Relaxed structures from a DFT study of these cases:
- the reaction Ti(CF3COO)3* + CF3COOH(g) → Ti(CF3COO)4* + H* (on O) at a top Ti atom (originally bonded to 5 O) on bare anatase TiO2(101)
- the reaction Ti(CF3COO)4* + 4 H* (on O) → Ti vacancy holding 4 H + Ti(CF3COO)4(g) at a top Ti atom (originally bonded to 5 O) on bare anatase TiO2(101)
- the reaction Ti* + 4 CF3COOH(g) → Ti vacancy holding 4 H + Ti(CF3COO)4(g) at a top Ti atom (originally bonded to 5 O) on bare anatase TiO2(101)
- the etch reaction TiO2(s) + 4 CF3COOH(g) → Ti(CF3COO)4(g) + 2 H2O(g) of bulk TiO2 (I41/amd)
- a top Ti atom (originally bonded to 5 O) carrying 3 CF3COO (the surface has 3 H on its O atoms) on bare anatase TiO2(101)
- a top Ti atom (originally bonded to 5 O) carrying 4 CF3COO (the surface has 4 H on its O atoms) on bare anatase TiO2(101)

They can include metastable forms and reference structures, such as a clean host or a free molecule. Learned potentials proposed many of the starting structures, and made any amorphous part.

A slab (C8F12H4O136Ti64), relaxed in r2SCAN+rVV10 with the first 48 atoms held:
224
Lattice="12.7285 0 0 -3.7716 12.1569 0 0 0 32.5" pbc="T T F"
O 11.499 0.903 6
O 6.255 2.423 6
O 1.01 3.942 6
O 8.494 5.462 6
O 3.249 6.982 6
O -1.995 8.501 6
O 5.488 10.021 6
O 0.244 11.54 6
O 8.688 0.63 6.66
O 3.443 2.15 6.66
O 10.927 3.67 6.66
O 5.682 5.189 6.66
O 0.438 6.709 6.66
O 7.922 8.229 6.66
O 2.677 9.748 6.66
O -2.568 11.268 6.66
Ti 2.732 0.33 6.878
Ti 10.216 1.849 6.878
Ti 4.971 3.369 6.878
Ti -0.273 4.889 6.878
Ti 7.211 6.408 6.878
Ti 1.966 7.928 6.878
Ti 9.45 9.448 6.878
Ti 4.205 10.967 6.878
Ti 12.449 0.203 7.408
O 1.151 1.494 7.402
Ti 7.205 1.722 7.408
O 8.635 3.014 7.402
Ti 1.96 3.242 7.408
O 3.39 4.533 7.402
Ti 9.444 4.762 7.408
O -1.854 6.053 7.402
Ti 4.199 6.281 7.408
O 5.63 7.573 7.402
Ti -1.045 7.801 7.408
O 0.385 9.092 7.402
Ti 6.439 9.32 7.408
O 7.869 10.612 7.402
Ti 1.194 10.84 7.408
O 2.624 12.132 7.402
O 10.98 1.286 8.378
O 5.735 2.806 8.378
O 0.491 4.326 8.378
O 7.974 5.845 8.378
O 2.73 7.365 8.378
O -2.515 8.884 8.378
O 4.969 10.404 8.378
O -0.276 11.924 8.378
O 9.787 4.51 9.444
O 4.536 6.027 9.45
O 6.781 9.074 9.449
O 7.548 1.467 9.454
O 2.304 2.985 9.464
O -0.699 7.55 9.454
O 1.538 10.588 9.464
O -3.703 12.107 9.463
Ti 11.401 0.98 10.321
Ti 6.136 2.492 10.316
Ti 0.91 4.015 10.322
Ti 8.377 5.547 10.317
Ti 3.121 7.073 10.308
Ti -2.097 8.592 10.315
Ti 5.365 10.12 10.307
Ti 0.14 11.617 10.297
O 4.695 1.222 10.384
O -0.544 2.744 10.381
O 6.93 4.264 10.374
O 1.695 5.784 10.383
O 9.175 7.308 10.375
O 3.931 8.826 10.386
O -1.312 10.346 10.383
O 6.174 11.863 10.383
O 2.372 0.594 10.944
O 9.858 2.114 10.93
O 4.61 3.627 10.94
O -0.632 5.154 10.93
O 6.85 6.672 10.922
O 1.609 8.191 10.934
O 9.095 9.714 10.939
O 3.849 11.232 10.935
Ti 8.441 0.828 11.009
Ti 3.184 2.33 11.033
Ti 10.671 3.86 10.981
Ti 5.43 5.366 10.978
Ti 0.179 6.887 11.01
Ti 7.677 8.415 10.977
Ti 2.437 9.927 11.049
Ti -2.817 11.46 11.03
O 6.987 1.874 11.842
O 9.227 4.917 11.834
O 3.983 6.453 11.845
O -1.255 7.964 11.843
O 6.217 9.484 11.844
O 0.966 11.007 11.847
O 12.238 0.361 11.856
O 1.75 3.403 11.857
O 11 3.618 12.944
O 5.745 5.139 12.942
O 7.984 8.176 12.941
O 8.757 0.569 12.972
O 3.509 2.086 13
O 0.522 6.664 12.969
O 2.736 9.708 12.989
O -2.49 11.217 12.998
Ti 6.525 9.275 13.749
Ti 1.296 10.764 13.745
Ti 12.589 0.109 13.821
Ti 7.307 1.608 13.797
Ti 2.098 3.142 13.823
O 8.124 3.378 13.847
Ti 9.562 4.668 13.799
Ti 4.277 6.223 13.75
O 10.37 6.428 13.839
Ti -0.909 7.731 13.793
O 5.87 0.35 13.878
O 0.657 1.862 13.888
O 2.892 4.911 13.885
O 5.113 7.961 13.895
O -0.132 9.479 13.879
O 7.361 10.988 13.881
O 11.053 1.243 14.411
O 5.8 2.749 14.414
O 0.56 4.274 14.409
Ti 6.62 4.478 14.436
O 8.051 5.78 14.412
Ti 8.876 7.532 14.432
O -2.441 8.828 14.433
Ti -0.874 2.991 14.469
Ti 1.356 6.008 14.541
O 2.805 7.306 14.468
O 5.053 10.357 14.473
O -0.213 11.875 14.491
Ti 5.857 12.128 14.544
Ti 4.366 1.458 14.593
Ti 3.634 9.05 14.636
Ti -1.636 10.586 14.587
O 8.171 0.998 15.345
O 10.43 4.034 15.329
O 5.205 5.572 15.317
O -0.07 7.08 15.338
O 7.439 8.601 15.314
O 2.123 10.162 15.344
O 2.947 2.541 15.387
O -3.084 11.634 15.383
O -0.5 2.72 16.422
O 6.946 4.191 16.412
O 9.21 7.247 16.403
O 4.769 1.252 16.517
O 1.673 5.709 16.474
O 3.868 8.876 16.505
O -1.313 10.283 16.513
O 6.242 11.926 16.479
Ti 5.479 5.458 17.191
Ti 7.632 8.389 17.187
Ti 2.441 9.919 17.189
O 9.301 2.542 17.347
O -1.201 5.553 17.338
Ti 0.28 6.885 17.349
O 1.052 8.598 17.347
Ti 8.477 0.721 17.364
O 1.838 0.997 17.431
Ti 3.317 2.321 17.419
Ti 10.77 3.785 17.388
O 6.553 6.92 17.374
H 3.865 7.415 17.369
H 5.269 9.319 17.367
Ti -2.74 11.38 17.412
O 3.299 11.629 17.379
O 4.102 4.058 17.481
O 8.537 10.109 17.469
O 3.949 6.503 17.748
O 6.165 9.517 17.74
Ti 7.78 3.603 17.85
Ti 10.035 6.656 17.841
Ti 0.284 2.149 17.913
O 0.936 11.024 17.99
O 12.261 0.371 18.15
Ti 5.475 0.62 18.123
O 7.026 1.901 18.104
O 1.763 3.392 18.146
Ti 2.455 5.177 18.065
O -1.269 7.911 18.081
Ti -0.512 9.759 18.111
Ti 6.998 11.333 18.063
O 9.258 4.902 18.167
O 9.363 0.08 18.83
O 11.697 3.11 18.789
O 1.159 6.237 18.822
O 4.169 1.609 18.878
O 6.498 4.703 18.879
O 8.728 7.745 18.867
O -1.854 10.705 18.876
O 3.165 9.327 18.995
H 6.89 5.424 19.39
H 9.084 8.488 19.375
O 6.222 0.065 20.036
O 3.368 5.072 19.996
O 0.26 9.197 20.019
O 7.393 10.497 19.993
Ti 3.609 8.99 20.556
O 5.539 9.41 20.628
C 4.024 5.827 20.712
O 4.098 7.088 20.674
C 6.72 9.807 20.77
F -1.372 7.265 20.903
C 0.704 8.453 20.886
C 3.208 11.908 20.944
F 7.81 1.99 20.989
O 1.89 8.421 21.34
O 3.399 10.742 21.419
C -0.257 7.476 21.615
C 7.778 0.854 21.687
F 6.179 5.634 21.675
F 4.919 3.871 21.755
C 4.913 5.192 21.813
F 0.323 6.303 21.85
F 8.615 8.785 21.762
F 9.031 0.458 21.919
C 7.45 9.377 22.07
F -0.613 8.02 22.787
F 6.722 8.522 22.785
F 7.709 10.451 22.819
F 7.188 1.102 22.865
F 4.477 5.574 23.02

A slab (C8F12H4O136Ti64), relaxed in r2SCAN+rVV10 with the first 48 atoms held:
224
Lattice="12.7285 0 0 -3.7716 12.1569 0 0 0 32.5" pbc="T T F"
O 11.499 0.903 6
O 6.255 2.423 6
O 1.01 3.942 6
O 8.494 5.462 6
O 3.249 6.982 6
O -1.995 8.501 6
O 5.488 10.021 6
O 0.244 11.54 6
O 8.688 0.63 6.66
O 3.443 2.15 6.66
O 10.927 3.67 6.66
O 5.682 5.189 6.66
O 0.438 6.709 6.66
O 7.922 8.229 6.66
O 2.677 9.748 6.66
O -2.568 11.268 6.66
Ti 2.732 0.33 6.878
Ti 10.216 1.849 6.878
Ti 4.971 3.369 6.878
Ti -0.273 4.889 6.878
Ti 7.211 6.408 6.878
Ti 1.966 7.928 6.878
Ti 9.45 9.448 6.878
Ti 4.205 10.967 6.878
Ti 12.449 0.203 7.408
O 1.151 1.494 7.402
Ti 7.205 1.722 7.408
O 8.635 3.014 7.402
Ti 1.96 3.242 7.408
O 3.39 4.533 7.402
Ti 9.444 4.762 7.408
O -1.854 6.053 7.402
Ti 4.199 6.281 7.408
O 5.63 7.573 7.402
Ti -1.045 7.801 7.408
O 0.385 9.092 7.402
Ti 6.439 9.32 7.408
O 7.869 10.612 7.402
Ti 1.194 10.84 7.408
O 2.624 12.132 7.402
O 10.98 1.286 8.378
O 5.735 2.806 8.378
O 0.491 4.326 8.378
O 7.974 5.845 8.378
O 2.73 7.365 8.378
O -2.515 8.884 8.378
O 4.969 10.404 8.378
O -0.276 11.924 8.378
O 9.787 4.511 9.445
O 6.782 9.072 9.45
O 7.549 1.47 9.453
O 2.303 2.985 9.463
O 4.536 6.027 9.45
O -0.699 7.55 9.455
O 1.538 10.588 9.457
O -3.703 12.107 9.462
Ti 11.4 0.982 10.319
Ti 6.14 2.493 10.315
Ti 0.907 4.018 10.32
Ti 8.377 5.546 10.317
Ti 3.123 7.071 10.31
Ti -2.098 8.587 10.316
Ti 5.371 10.118 10.308
Ti 0.124 11.627 10.307
O 4.695 1.222 10.386
O -0.544 2.746 10.381
O 6.929 4.264 10.376
O 1.693 5.785 10.382
O 9.174 7.308 10.377
O 3.931 8.827 10.379
O -1.312 10.345 10.385
O 6.174 11.864 10.381
O 2.375 0.591 10.943
O 9.858 2.115 10.931
O 4.609 3.628 10.939
O -0.632 5.154 10.934
O 6.849 6.673 10.925
O 1.609 8.194 10.934
O 9.093 9.713 10.939
O 3.848 11.232 10.928
Ti 8.441 0.826 11.012
Ti 3.186 2.337 11.032
Ti 10.67 3.86 10.985
Ti 5.428 5.368 10.982
Ti 0.18 6.889 11.015
Ti 7.674 8.414 10.985
Ti 2.43 9.934 11.004
Ti -2.823 11.454 11.029
O 6.985 1.871 11.841
O 9.226 4.916 11.833
O 3.977 6.449 11.845
O -1.257 7.961 11.843
O 6.22 9.49 11.842
O 0.975 10.998 11.848
O 12.238 0.363 11.853
O 1.75 3.406 11.855
O 10.998 3.62 12.948
O 5.741 5.137 12.941
O 7.984 8.179 12.947
O 8.756 0.564 12.969
O 3.505 2.083 12.997
O 0.525 6.668 12.975
O 2.757 9.705 12.976
O -2.489 11.219 12.994
Ti 12.591 0.116 13.817
Ti 7.315 1.606 13.797
Ti 2.093 3.145 13.82
O 8.124 3.377 13.848
Ti 9.561 4.669 13.8
Ti 4.277 6.214 13.761
O 10.364 6.43 13.839
Ti -0.915 7.724 13.798
Ti 6.543 9.277 13.758
Ti 1.274 10.775 13.76
O 5.877 0.339 13.891
O 0.654 1.868 13.885
O 2.884 4.916 13.882
O 5.105 7.967 13.861
O -0.135 9.476 13.874
O 7.364 10.99 13.881
O 11.053 1.246 14.406
O 5.797 2.747 14.4
O 0.557 4.276 14.414
Ti 6.619 4.479 14.438
O 8.043 5.78 14.407
O -2.448 8.831 14.433
Ti -0.878 2.998 14.48
O 2.813 7.309 14.498
Ti 8.867 7.529 14.457
Ti 3.627 9.067 14.515
O 5.055 10.354 14.48
O -0.202 11.868 14.488
Ti 4.37 1.469 14.591
Ti 1.353 6.013 14.556
Ti -1.647 10.576 14.588
Ti 5.862 12.134 14.553
O 8.177 1.006 15.34
O 10.427 4.041 15.332
O 5.202 5.571 15.312
O -0.078 7.081 15.343
O 7.42 8.596 15.317
O 2.135 10.104 15.334
O 2.946 2.542 15.38
O -3.074 11.646 15.375
O -0.515 2.716 16.429
O 6.937 4.178 16.409
O 9.222 7.229 16.392
O 4.773 1.265 16.512
O 1.654 5.697 16.484
O 3.938 8.876 16.52
O -1.305 10.283 16.505
O 6.243 11.926 16.472
H 4.798 9.157 16.939
Ti 5.491 5.473 17.201
Ti 7.557 8.469 17.226
Ti 2.365 9.972 17.216
O 1.055 8.591 17.349
Ti 8.498 0.715 17.373
O 1.836 1.009 17.413
Ti 3.306 2.329 17.416
O 9.3 2.539 17.351
Ti 10.768 3.79 17.4
O -1.214 5.558 17.36
Ti 0.267 6.87 17.367
O 6.553 6.887 17.372
H 3.842 7.398 17.384
O 8.58 10.115 17.425
Ti -2.741 11.405 17.408
O 3.293 11.635 17.352
O 4.072 4.051 17.482
O 6.195 9.527 17.75
Ti 7.779 3.603 17.847
O 3.935 6.485 17.753
Ti 9.998 6.668 17.842
Ti 0.263 2.127 17.923
O 0.938 11.026 17.964
Ti 5.488 0.656 18.119
O 7.028 1.897 18.114
Ti 2.446 5.156 18.073
O -1.281 7.92 18.087
Ti -0.545 9.741 18.107
Ti 6.978 11.251 18.054
O 12.27 0.355 18.151
O 1.746 3.383 18.164
O 9.241 4.9 18.165
O 9.357 0.059 18.825
O 11.686 3.108 18.798
O 1.152 6.237 18.832
O 4.167 1.608 18.875
O 6.484 4.68 18.882
O 8.696 7.762 18.865
O -1.848 10.719 18.874
O 3.152 9.355 18.966
H 6.872 5.391 19.409
H 9.046 8.474 19.419
O 6.212 0.049 20.022
O 3.365 5.061 20.006
O 0.267 9.224 20.009
O 7.411 10.503 20.02
Ti 3.617 9.003 20.522
O 4.076 7.099 20.636
O 5.547 9.4 20.595
C 4.018 5.838 20.701
C 6.717 9.814 20.78
F -1.365 7.308 20.92
C 0.713 8.488 20.884
C 3.211 11.914 20.928
F 7.738 2.021 20.984
O 1.902 8.459 21.331
O 3.436 10.753 21.398
F 6.19 5.694 21.637
C -0.248 7.524 21.628
C 7.751 0.88 21.674
F 4.952 3.917 21.776
C 4.93 5.238 21.804
F 8.497 8.654 21.818
F 9.018 0.524 21.889
F 0.329 6.353 21.877
C 7.406 9.389 22.102
F -0.601 8.084 22.794
F 7.792 10.462 22.79
F 7.165 1.098 22.859
F 6.598 8.657 22.867
F 4.51 5.644 23.008

A slab (C8F12H4O136Ti64), relaxed in r2SCAN+rVV10 with the first 48 atoms held:
224
Lattice="12.7285 0 0 -3.7716 12.1569 0 0 0 32.5" pbc="T T F"
O 11.499 0.903 6
O 6.255 2.423 6
O 1.01 3.942 6
O 8.494 5.462 6
O 3.249 6.982 6
O -1.995 8.501 6
O 5.488 10.021 6
O 0.244 11.54 6
O 8.688 0.63 6.66
O 3.443 2.15 6.66
O 10.927 3.67 6.66
O 5.682 5.189 6.66
O 0.438 6.709 6.66
O 7.922 8.229 6.66
O 2.677 9.748 6.66
O -2.568 11.268 6.66
Ti 2.732 0.33 6.878
Ti 10.216 1.849 6.878
Ti 4.971 3.369 6.878
Ti -0.273 4.889 6.878
Ti 7.211 6.408 6.878
Ti 1.966 7.928 6.878
Ti 9.45 9.448 6.878
Ti 4.205 10.967 6.878
Ti 12.449 0.203 7.408
O 1.151 1.494 7.402
Ti 7.205 1.722 7.408
O 8.635 3.014 7.402
Ti 1.96 3.242 7.408
O 3.39 4.533 7.402
Ti 9.444 4.762 7.408
O -1.854 6.053 7.402
Ti 4.199 6.281 7.408
O 5.63 7.573 7.402
Ti -1.045 7.801 7.408
O 0.385 9.092 7.402
Ti 6.439 9.32 7.408
O 7.869 10.612 7.402
Ti 1.194 10.84 7.408
O 2.624 12.132 7.402
O 10.98 1.286 8.378
O 5.735 2.806 8.378
O 0.491 4.326 8.378
O 7.974 5.845 8.378
O 2.73 7.365 8.378
O -2.515 8.884 8.378
O 4.969 10.404 8.378
O -0.276 11.924 8.378
O 9.789 4.511 9.447
O 4.535 6.027 9.446
O 6.781 9.075 9.447
O 7.549 1.468 9.453
O 2.303 2.985 9.462
O -0.698 7.548 9.457
O 1.538 10.587 9.465
O -3.704 12.107 9.461
Ti 11.4 0.981 10.32
Ti 6.138 2.492 10.314
Ti 0.905 4.014 10.322
Ti 8.379 5.55 10.318
Ti 3.123 7.075 10.307
Ti -2.105 8.595 10.308
Ti 5.371 10.116 10.315
Ti 0.142 11.615 10.299
O 4.696 1.221 10.385
O -0.546 2.746 10.381
O 6.933 4.263 10.373
O 1.692 5.785 10.382
O 9.179 7.308 10.376
O 3.929 8.825 10.387
O -1.311 10.344 10.384
O 6.174 11.865 10.382
O 2.372 0.594 10.94
O 9.858 2.115 10.935
O 4.61 3.627 10.935
O -0.632 5.153 10.938
O 6.849 6.673 10.913
O 1.609 8.189 10.942
O 9.096 9.713 10.936
O 3.849 11.232 10.936
Ti 8.441 0.824 11.009
Ti 3.185 2.33 11.027
Ti 10.668 3.86 10.989
Ti 5.431 5.365 10.973
Ti 0.184 6.885 11.007
Ti 7.669 8.418 10.982
Ti -2.817 11.462 11.029
Ti 2.439 9.928 11.053
O 6.987 1.874 11.842
O 9.226 4.92 11.837
O 3.981 6.447 11.84
O -1.253 7.965 11.844
O 6.219 9.484 11.842
O 12.24 0.365 11.853
O 1.747 3.403 11.855
O 0.965 11.004 11.851
O 5.751 5.141 12.931
O 7.982 8.17 12.932
O 8.757 0.566 12.97
O 3.508 2.086 12.994
O 10.998 3.623 12.955
O 0.517 6.662 12.986
O 2.739 9.71 12.992
O -2.489 11.221 12.995
Ti 4.284 6.228 13.747
Ti 1.3 10.758 13.75
Ti 12.586 0.112 13.817
Ti 7.311 1.612 13.792
Ti 2.089 3.137 13.82
Ti 9.561 4.686 13.807
O 10.368 6.433 13.84
Ti -0.94 7.743 13.763
Ti 6.546 9.267 13.783
O 5.875 0.344 13.885
O 0.646 1.871 13.881
O 8.125 3.382 13.85
O 2.872 4.916 13.878
O 5.116 7.954 13.897
O -0.131 9.473 13.885
O 7.361 10.997 13.871
O 11.05 1.244 14.417
O 5.8 2.746 14.408
O 0.561 4.272 14.449
Ti 6.615 4.477 14.43
O 8.046 5.787 14.421
O -2.445 8.837 14.412
Ti -0.885 2.993 14.483
Ti 1.368 6 14.536
O 2.806 7.304 14.468
Ti 8.848 7.549 14.451
O 5.056 10.354 14.478
O -0.212 11.874 14.484
Ti 5.857 12.123 14.543
Ti 4.368 1.456 14.579
Ti 3.641 9.047 14.641
Ti -1.637 10.591 14.587
O 8.177 1.006 15.339
O 10.431 4.058 15.342
O 5.177 5.539 15.296
O 7.459 8.622 15.303
O 2.941 2.531 15.375
O -0.096 7.083 15.356
O 2.115 10.142 15.352
O -3.075 11.646 15.377
O -0.533 2.704 16.431
O 6.941 4.199 16.409
O 9.233 7.286 16.399
O 4.754 1.244 16.514
O 1.674 5.762 16.51
O 3.874 8.868 16.503
O -1.313 10.277 16.516
O 6.233 11.917 16.483
Ti 5.522 5.516 17.177
Ti 0.178 6.923 17.247
Ti 2.455 9.913 17.194
Ti 8.474 0.739 17.348
O 9.287 2.552 17.344
O 6.498 6.956 17.25
Ti 7.732 8.391 17.286
O 1.821 1.003 17.412
Ti 3.281 2.255 17.407
Ti 10.759 3.835 17.394
O 4.039 4.053 17.45
O -1.195 5.556 17.402
H 3.864 7.407 17.381
O 1.079 8.566 17.403
H 5.324 9.308 17.375
O 8.544 10.138 17.432
Ti -2.747 11.375 17.41
O 3.295 11.638 17.354
Ti 7.775 3.612 17.848
O 3.953 6.502 17.775
O 6.194 9.509 17.795
Ti 0.237 2.143 17.926
Ti 9.929 6.732 17.931
Ti 2.549 5.085 17.986
O 0.948 11.019 17.979
Ti 5.484 0.616 18.119
O 7.011 1.905 18.094
O 1.733 3.384 18.145
O -1.265 7.929 18.081
Ti -0.514 9.776 18.127
Ti 6.97 11.334 18.081
O 12.255 0.368 18.174
O 9.244 4.897 18.168
O 9.348 0.104 18.829
O 11.695 3.14 18.806
O 8.635 7.683 18.771
O 4.155 1.593 18.87
O 6.482 4.741 18.857
O 1.063 6.169 18.9
O -1.831 10.75 18.875
O 3.251 9.379 18.992
H 6.853 5.437 19.417
H 0.526 5.663 19.522
O 6.256 0.038 20.019
O 3.267 5.027 19.969
O 0.277 9.256 20.04
O 7.367 10.486 19.993
Ti 3.716 9.043 20.548
O 3.926 7.071 20.629
C 3.808 5.825 20.745
O 5.672 9.178 20.684
C 6.862 9.607 20.693
F 7.665 2.142 20.907
C 0.785 8.598 20.939
C 3.324 11.977 20.885
F -1.188 7.251 20.999
O 3.688 10.846 21.338
O 1.966 8.684 21.397
C 7.766 1.014 21.616
F 9.048 9.213 21.572
C -0.084 7.554 21.689
F 7.612 7.596 21.713
C 7.767 8.925 21.751
F 9.052 0.777 21.859
F 5.816 5.311 21.862
F 0.605 6.416 21.88
C 4.481 5.229 22.007
F 4.153 3.961 22.199
F 7.139 1.202 22.788
F -0.445 8.031 22.881
F 7.398 9.349 22.972
F 4.139 5.935 23.091

A slab (C8F12H4O136Ti64), relaxed in r2SCAN+rVV10 with the first 48 atoms held:
224
Lattice="12.7285 0 0 -3.7716 12.1569 0 0 0 32.5" pbc="T T F"
O 11.499 0.903 6
O 6.255 2.423 6
O 1.01 3.942 6
O 8.494 5.462 6
O 3.249 6.982 6
O -1.995 8.501 6
O 5.488 10.021 6
O 0.244 11.54 6
O 8.688 0.63 6.66
O 3.443 2.15 6.66
O 10.927 3.67 6.66
O 5.682 5.189 6.66
O 0.438 6.709 6.66
O 7.922 8.229 6.66
O 2.677 9.748 6.66
O -2.568 11.268 6.66
Ti 2.732 0.33 6.878
Ti 10.216 1.849 6.878
Ti 4.971 3.369 6.878
Ti -0.273 4.889 6.878
Ti 7.211 6.408 6.878
Ti 1.966 7.928 6.878
Ti 9.45 9.448 6.878
Ti 4.205 10.967 6.878
Ti 12.449 0.203 7.408
O 1.151 1.494 7.402
Ti 7.205 1.722 7.408
O 8.635 3.014 7.402
Ti 1.96 3.242 7.408
O 3.39 4.533 7.402
Ti 9.444 4.762 7.408
O -1.854 6.053 7.402
Ti 4.199 6.281 7.408
O 5.63 7.573 7.402
Ti -1.045 7.801 7.408
O 0.385 9.092 7.402
Ti 6.439 9.32 7.408
O 7.869 10.612 7.402
Ti 1.194 10.84 7.408
O 2.624 12.132 7.402
O 10.98 1.286 8.378
O 5.735 2.806 8.378
O 0.491 4.326 8.378
O 7.974 5.845 8.378
O 2.73 7.365 8.378
O -2.515 8.884 8.378
O 4.969 10.404 8.378
O -0.276 11.924 8.378
O 9.784 4.509 9.447
O -0.702 7.552 9.447
O 7.549 1.47 9.456
O 2.306 2.986 9.457
O 4.538 6.027 9.453
O 6.782 9.072 9.452
O 1.54 10.589 9.46
O -3.702 12.108 9.461
Ti 11.402 0.982 10.319
Ti 6.141 2.502 10.306
Ti 0.904 4.018 10.318
Ti 8.374 5.544 10.317
Ti 3.132 7.065 10.321
Ti -2.109 8.593 10.316
Ti 5.37 10.111 10.311
Ti 0.13 11.626 10.309
O 4.699 1.224 10.383
O -0.545 2.744 10.381
O 6.931 4.263 10.381
O 1.691 5.784 10.379
O 9.171 7.309 10.376
O 3.93 8.827 10.381
O -1.31 10.345 10.385
O 6.174 11.862 10.382
O 2.377 0.592 10.94
O 9.858 2.113 10.931
O 4.611 3.63 10.939
O -0.634 5.153 10.927
O 6.848 6.673 10.928
O 1.608 8.194 10.936
O 9.094 9.714 10.939
O 3.849 11.231 10.933
Ti 8.449 0.817 11.01
Ti 3.188 2.338 11.021
Ti 10.669 3.86 10.988
Ti 5.419 5.378 10.996
Ti 0.178 6.893 10.986
Ti 7.67 8.413 10.988
Ti 2.429 9.931 11.011
Ti -2.818 11.457 11.028
O 6.986 1.87 11.843
O 1.747 3.394 11.847
O 9.227 4.922 11.836
O 3.981 6.448 11.847
O -1.26 7.961 11.838
O 6.216 9.483 11.847
O 12.238 0.357 11.853
O 0.978 10.999 11.851
O 10.99 3.616 12.948
O 0.514 6.665 12.947
O 8.761 0.566 12.975
O 3.514 2.083 12.986
O 5.748 5.147 12.953
O 7.99 8.184 12.951
O 2.763 9.708 12.986
O -2.483 11.218 12.992
Ti 12.601 0.113 13.814
Ti 7.303 1.633 13.758
Ti 2.089 3.138 13.811
Ti 9.552 4.667 13.8
Ti 4.297 6.189 13.814
Ti -0.931 7.735 13.791
Ti 6.539 9.258 13.769
Ti 1.29 10.769 13.767
O 5.886 0.341 13.893
O 0.653 1.862 13.878
O 8.119 3.382 13.852
O 2.873 4.91 13.851
O 10.363 6.431 13.851
O 5.111 7.956 13.884
O -0.129 9.475 13.871
O 7.365 10.987 13.887
O 11.057 1.239 14.408
O 5.801 2.748 14.412
O 0.552 4.27 14.395
O 8.041 5.789 14.416
O -2.441 8.834 14.43
Ti -0.881 2.997 14.483
Ti 6.599 4.501 14.477
Ti 1.35 6.017 14.474
O 2.805 7.308 14.479
Ti 8.862 7.533 14.466
Ti 3.627 9.055 14.536
O 5.058 10.351 14.482
O -0.198 11.867 14.479
Ti 5.885 12.114 14.541
Ti 4.369 1.469 14.574
Ti -1.634 10.581 14.591
O 8.178 1.015 15.337
O 10.424 4.034 15.331
O 5.155 5.518 15.333
O -0.059 7.079 15.324
O 7.416 8.59 15.322
O 2.939 2.525 15.365
O 2.13 10.096 15.35
O -3.066 11.638 15.373
O -0.508 2.709 16.426
O 6.973 4.218 16.41
O 1.671 5.678 16.423
O 9.228 7.276 16.408
O 4.761 1.235 16.504
O 3.936 8.882 16.526
O -1.283 10.286 16.513
O 6.24 11.939 16.496
H 4.803 9.093 16.958
Ti 8.43 0.798 17.234
Ti 7.501 8.351 17.246
Ti 2.397 9.936 17.232
O -1.215 5.563 17.344
Ti 0.249 6.87 17.337
O 6.414 6.92 17.3
O 3.305 11.637 17.33
O 1.833 0.995 17.381
Ti 3.285 2.268 17.409
O 9.314 2.524 17.362
Ti 10.739 3.775 17.391
O 4.012 4.026 17.416
Ti 5.508 5.334 17.36
O 1.074 8.582 17.357
O 8.552 10.132 17.402
Ti -2.728 11.393 17.409
O 6.2 9.509 17.814
Ti 0.239 2.121 17.935
Ti 7.738 3.696 17.922
Ti 2.391 5.106 17.944
Ti 10.008 6.689 17.854
O 0.978 11.008 18.035
Ti 7.052 11.173 17.995
Ti 5.509 0.654 18.102
O 7.039 1.881 18.091
H 3.875 7.275 18.132
O -1.26 7.925 18.056
Ti -0.525 9.75 18.128
O 12.285 0.346 18.172
O 1.746 3.338 18.216
O 9.266 4.898 18.161
O 3.951 6.31 18.19
O 9.335 0.112 18.845
O 11.676 3.103 18.797
O 6.437 4.614 18.787
O 1.163 6.184 18.786
O 8.628 7.652 18.823
O 4.172 1.598 18.866
O -1.824 10.741 18.874
O 3.181 9.335 19.014
H 5.03 11.878 19.549
H 8.096 7.417 19.608
O 6.31 0.061 19.993
O 0.236 9.154 20.031
O 7.308 10.604 20.033
O 6.652 7.447 20.609
Ti 3.513 9.174 20.649
F -1.379 7.091 20.741
C 0.682 8.315 20.817
O 5.233 10.197 20.778
C 6.498 10.219 20.882
C 5.605 6.971 20.996
O 4.452 7.548 20.987
F 4.618 4.8 21.069
C 2.235 11.773 21.104
O 1.873 8.218 21.231
F 3.74 0.012 21.533
C -0.294 7.317 21.497
F 6.714 4.953 21.62
O 2.691 10.713 21.623
C 5.539 5.57 21.657
F 5.09 1.697 21.778
F 0.285 6.155 21.762
C 4.959 0.384 21.948
F 8.265 9.282 22.183
C 7.082 9.872 22.274
F -0.707 7.866 22.649
F 5.188 5.727 22.944
F 6.253 9.084 22.97
F 7.225 11.021 22.954
F 5.071 0.104 23.244
